Computed values

crystal, system, method, remark, initial-state O 1s core-level binding energy shift relative to the O average in the defect-free film [eV], initial-state O 1s core-level shift (CLS) from the same atom's binding energy in the pristine structure [eV]
low-density amorphous structure of InGaZnO4 at 5.24 grams per cubic centimetre, "O atom (bonded to 2 Ga and 1 Zn; 2.37 Å from the defect) at interstitial H (charge -1; as a hydroxyl; nearest metals In at 2.6 Å, Zn at 2.6 Å, Ga at 3.0 Å, Ga at 3.0 Å and Ga at 3.1 Å)", DFT (r2SCAN), "not checked against measurements; a learned potential made the glass; metals trap two of the electrons, and in HSE06 such forms are almost never as stable as charge +1; without the cell's charged background, about 0.2 eV higher per unit of positive charge; with the core hole its sign may differ", -0.21, 0.06